Simulation summary

| Crystal | Case | Functional | Remark | Mean energy of the third-lowest majority-spin Mo d level in the conduction band above the valence band edge [eV] | Bottom of the third-lowest majority-spin Mo d level in the conduction band (above the valence band edge) [eV] | Top of the third-lowest majority-spin Mo d level in the conduction band (above the valence band edge) [eV] | Occupation of the third-lowest majority-spin Mo d level in the CB [%] | Share on Mo of the third-lowest majority-spin Mo d level in the conduction band [%] |
|---|---|---|---|---|---|---|---|---|
| MgZnO₂ (Pmc2₁) with 3.12% Mo on the Mg site, 6.6×10²⁰ Mo atoms/cm³ | ordered alloy, periodic array of neutral dopants, at the undoped r2SCAN lattice, site symmetry 1, no spin-orbit coupling | r2SCAN | not checked against measurements; another form is close in energy, and other methods may prefer it | 4.55 | 4.39 | 4.82 | 0.0 | 46 |